Formula & Method & Result \\
\hline
trigonal Cs$_{2}$PtC$_{2}$(10$\bar{1}$0)/tetragonal CuGaSe$_{2}$(103) interface & r²SCAN+rVV10 with HSE06 band edges & VBO (Cs$_{2}$PtC$_{2}$ relative to CuGaSe$_{2}$) 0.86 eV; CBO (Cs$_{2}$PtC$_{2}$ relative to CuGaSe$_{2}$) 1.01 eV \\
orthorhombic AgCu$_{2}$PS$_{4}$(010)/trigonal Mg$_{3}$Nb$_{6}$O$_{11}$(10$\bar{1}$0) interface & r²SCAN+rVV10 with HSE06 band edges & VBO (AgCu$_{2}$PS$_{4}$ relative to Mg$_{3}$Nb$_{6}$O$_{11}$) -0.35 eV; CBO (AgCu$_{2}$PS$_{4}$ relative to Mg$_{3}$Nb$_{6}$O$_{11}$) 0.96 eV \\
Fd-3m La2Hf2O7(110) on Cc Ga2Se3(010) & r²SCAN+rVV10 with HSE06 band edges & VBO (La$_{2}$Hf$_{2}$O$_{7}$ relative to Ga$_{2}$Se$_{3}$) -2.11 eV; CBO (La$_{2}$Hf$_{2}$O$_{7}$ relative to Ga$_{2}$Se$_{3}$) 1.74 eV \\
tetragonal BaTiO$_{3}$(110)/tetragonal MnF$_{2}$(100) interface & r²SCAN+rVV10 with HSE06 band edges & VBO (BaTiO$_{3}$ relative to MnF$_{2}$) -0.50 eV; CBO (BaTiO$_{3}$ relative to MnF$_{2}$) -2.03 eV \\